Computed values

tetragonal (P42/nmc) Hf0.5Zr0.5O2 with Ba on 3.12% of the cation sites and Ta on 6.25% of the cation sites, stress-free, one quasi-random Zr15Hf14Ta2BaO64 cell; r2SCAN+rVV10 (remark: the tetragonal cell is distorted, and is tetragonal only on average); mean Born dynamical charge of Ta: 6.15 e; mean Born dynamical charge of Hf: 5.28 e; mean Born dynamical charge of Zr: 5.38 e; mean Born dynamical charge of Ba: 2.87 e; mean Born dynamical charge of O: -2.65 e
bare (100)-oriented copper surface, C atom (bonded to H and 2 C, and to Cu of the surface) of intact adsorbed acetylacetone (enol), coverage 0.99 per nm²; PBEsol ΔSCF on r2SCAN+rVV10 geometries (remark: its lab check passed, but had no case like this); binding energy of the C 1s photoemission line (zero at the Fermi level, calibrated using one measured line): 284.24 eV
m-HfO2(-111) (bare, then O exchanged for 2 F, 10.7/nm²), recoil ejection of HfF5 from the surface, kick along the outward normal to the group HfF5 as a whole with ligands that it shared with its neighbours, which has 2 Hf-F and 3 F-Hf bonds to the surface and whose Hf lies 1.89 Å below the highest atom, 1.31 nm² cell at 0 K, one trajectory after a recoil of 8.789 eV; r2SCAN molecular dynamics (remark: may be off, as the trajectory didn't conserve energy well); potential energy change ΔV at 23.04 fs along the trajectory: 1.58 eV; potential energy change ΔV at 47.04 fs along the trajectory: 2.90 eV; potential energy change ΔV at 80.04 fs along the trajectory: 5.13 eV; potential energy change ΔV at 121.62 fs along the trajectory: 5.86 eV; potential energy change ΔV at 177.3 fs along the trajectory: 4.60 eV; potential energy change ΔV at 242.74 fs along the trajectory: 5.27 eV
hexagonal germanium oxide, P on the Ge site next to Al on the Ge site (PGe–AlGe), charge 0, C1 symmetry, local vibrational mode: the 12th highest of 12, in a phonon gap; r2SCAN (remark: may lie within the host's longitudinal optical band); fractional contribution to the mode kinetic energy from a Ge atom in the neighbourhood of the defect: 0.03; mode kinetic energy fraction on O at 1.55 Å from the defect P atom (higher value of 2 such neighbors): 0.03; kinetic energy distribution (KED) fraction for the more weakly contributing of 2 O atoms located 1.55 Å from the defect P: 0.03
Ni2Si (dinickel silicide) (space group Pnma), migration of the Mn interstitial, axes b < a < c; r2SCAN; Bader charge of Mn in the lowest-energy configuration: 0.74 e; local magnetic moment on Mn in the most stable configuration: 3.34 Bohr magnetons; relaxation volume in the lowest-energy state: 21.9 Å³; shortest Mn–Si interatomic distance in the most stable configuration: 2.45 Å; shortest Mn–Ni interatomic distance in the most stable configuration: 2.59 Å
gaseous AsH2(OH), name: hydroxyarsine; binary-encounter-Bethe (BEB) theory on G0W0 levels//ωB97X-D3(BJ) (remark: not checked against measurements); electron collisional ionisation rate coefficient in a Maxwellian plasma with kT_e = 2 eV: 1.6e-16 m³/s; electron collisional ionisation rate coefficient in a Maxwellian plasma with kT_e = 3 eV: 1.4e-15 m³/s; electron collisional ionisation rate coefficient in a Maxwellian plasma with kT_e = 5 eV: 9.4e-15 m³/s; electron collisional ionisation rate coefficient in a Maxwellian plasma with kT_e = 10 eV: 4.8e-14 m³/s
amorphous In-Zn oxide (In:Zn = 2:1), O atom (bonded to 3 In; 2.74 Å from the defect) at interstitial H (charge -1; as H on metal; nearest metals Zn at 1.6 Å, Zn at 1.8 Å, Zn at 2.9 Å, In at 2.9 Å and In at 3.1 Å); r2SCAN (remark: such values missed their lab check; a learned potential made the glass; usually not the lowest form at this charge); electric quadrupole coupling constant C_Q of the O-17 nucleus: -2.77 MHz; electric field gradient asymmetry parameter: 0.81
a-InGaZnO (In:Ga:Zn = 2:3:1), O atom (bonded to 2 In, 1 Ga and 1 Zn; 3.35 Å from the defect) at interstitial H (charge +1; as a hydroxyl; nearest metals Zn at 2.5 Å, In at 2.7 Å, Zn at 2.7 Å, In at 2.8 Å and Ga at 3.1 Å); r2SCAN (remark: not checked against measurements; a learned potential made the glass; includes a lasting rearrangement of the glass; without the cell's charged background, about 0.2 eV higher per unit of positive charge; with the core hole its sign may differ); initial-state O 1s core-level binding energy shift relative to the O average in the defect-free film: -0.22 eV; O 1s binding energy shift without final-state effects, relative to the same atom in the absence of the defect: 0.33 eV
clean InAs(110) surface, reaction Sb (adatom) + As (top layer) → Sb (top layer) + As (adatom) (an adatom's exchange into the top layer), 1.57 nm² cell; transition-state theory on RPBE//r2SCAN+rVV10 (remark: not checked against measurements); decadic logarithm of the kinetic constant for passing over the barrier, k in s⁻¹, at 400 °C: 7.4; decadic logarithm of the kinetic constant for passing over the barrier, k in s⁻¹, at 550 °C: 8.3; decadic logarithm of the kinetic constant for passing over the barrier, k in s⁻¹, at 700 °C: 9.0
monoclinic zirconium oxide, Mg on the Zr site next to Cl on the O site (MgZr–ClO), charge 0, spin 1/2, on the O site with 3 Zr at a mean 2.09 Å, about C1 symmetry, nucleus: Zr with 7 O at 2.05 to 2.33 Å, 2.15 Å from the atom with the most spin; DD-PBE0 on HSE06 geometries (remark: this charge is never the stable one; the isotropic part is numerically unsure by about 3 MHz; the isotropic part lacks core polarization); isotropic component of the ⁹¹Zr hyperfine tensor: 9.86 MHz
SiO2 (space group P41212), α-cristobalite structure, in tension along [001], other stresses relaxed; PBEsol (remark: past the first instability in r2SCAN); true axial stress σ_t under 27.5% tensile strain: 24.3 GPa; true axial stress σ_t under 30% tensile strain: 28.0 GPa; true axial stress σ_t under 32.5% tensile strain: 32.0 GPa; true axial stress σ_t under 35% tensile strain: 35.9 GPa; true axial stress σ_t under 37.5% tensile strain: 39.9 GPa; true axial stress σ_t under 40% tensile strain: 43.8 GPa
a-InGaZnO (In:Ga:Zn = 1:1:4), O atom (bonded to 2 In and 2 Zn; 2.02 Å from the defect) at interstitial H (charge +1; as a hydroxyl; nearest metals Zn at 2.4 Å, Zn at 2.5 Å, Zn at 2.5 Å, Zn at 2.7 Å and In at 3.2 Å); LAK on r2SCAN geometries (remark: such values missed their lab check; a learned potential made the glass); electric quadrupole coupling constant C_Q of the O-17 nucleus: 2.68 MHz